r2SCAN predicts that a free-standing 1.54 nm diameter [110] nanowire of Nb (Im-3m) (48 atoms per repeat, 300 K, current along the wire) (remark: not checked against measurements; magnetic here, unlike the bulk, perhaps spuriously; functionals differ widely on its moments; its moments gain little, and may vanish with more k-points) has a ballistic conductance of 11.1 G₀, a ballistic conductance per unit cross-sectional area of 0.460 ×10¹⁵ S/m², an area-normalized ballistic conductance relative to bulk of 0.249, a conductivity relative to bulk at the same constant relaxation time of 0.0737 and a ballistic conductance fraction max(G↑, G↓)/(G↑ + G↓) of 50 %. PBEsol on rescaled r2SCAN geometries gives a freestanding nanowire (growth direction [001], diameter 0.59 nm) of tetragonal W₂N (I4₁/amd, No. 141) (wire stoichiometry W₁₂N₆, 18 atoms in the 1D unit cell, temperature 300 K, axial current flow) (remark: not checked against measurements; functionals differ widely on its moments; very sensitive to the Fermi level) a G_ball (ΔE_F = -0.2 eV) of 2.67 G₀, a G_ball (ΔE_F = -0.1 eV) of 1.79 G₀, a G_ball (ΔE_F = +0.1 eV) of 1.23 G₀ and a G_ball (ΔE_F = +0.2 eV) of 1.26 G₀. PBEsol + non-self-consistent spin-orbit coupling on rescaled r2SCAN geometries predicts that a freestanding nanowire (growth direction [21̄1̄0], diameter 0.97 nm) of hexagonal Re (P6₃/mmc, No. 194) (periodic cell of 14 atoms, current parallel to the wire, at 300 K) (remark: not checked against measurements) has a ballistic conductance of 11.9 G₀, a ballistic conductance per unit cross-sectional area of 1.25 ×10¹⁵ S/m², an area-normalized ballistic conductance relative to bulk of 1.28 and a conductivity relative to bulk at the same constant relaxation time of 1.22. PBEsol predicts that a free-standing 0.87 nm diameter [110] nanowire of Co (Fm-3m) (14 atoms per repeat, 300 K, current along the wire) (remark: not checked against measurements; a lower magnetic state may have been missed) has a ballistic conductance of 9.81 G₀, a ballistic conductance per unit cross-sectional area of 1.28 ×10¹⁵ S/m², an area-normalized ballistic conductance relative to bulk of 0.771, a conductivity relative to bulk at the same constant relaxation time of 0.934 and a G↑/(G↑ + G↓) in the ballistic limit (↑ = majority spin) of 49 %. PBEsol on rescaled r2SCAN geometries predicts that a free-standing 1.15 nm diameter [2-1-10] nanowire of Ta2N (P-3m1) (24 atoms per repeat, as Ta16N8, 300 K, current along the wire) (remark: not checked against measurements) has a ballistic conductance of 5.32 G₀, a ballistic conductance per unit cross-sectional area of 0.398 ×10¹⁵ S/m², an area-normalized ballistic conductance relative to bulk of 0.576, a conductivity relative to bulk at the same constant relaxation time of 0.224 and a G↑/(G↑ + G↓) in the ballistic limit (↑ = majority spin) of 61 %. r2SCAN gives a freestanding nanowire (growth direction [001], diameter 0.92 nm) of orthorhombic HfSi₂ (Cmcm, No. 63) (wire stoichiometry Hf₅Si₁₀, 15 atoms in the 1D unit cell, temperature 300 K, axial current flow) (remark: not checked against measurements; partly reconstructed from the ideal cut; magnetic here, unlike the bulk, perhaps spuriously; very sensitive to the Fermi level) a ballistic conductance of 1.74 G₀, a ballistic conductance per unit cross-sectional area of 0.202 ×10¹⁵ S/m², an area-normalized ballistic conductance relative to bulk of 0.484, a conductivity relative to bulk at the same constant relaxation time of 0.247 and a G↑/(G↑ + G↓) in the ballistic limit (↑ = majority spin) of 41 %.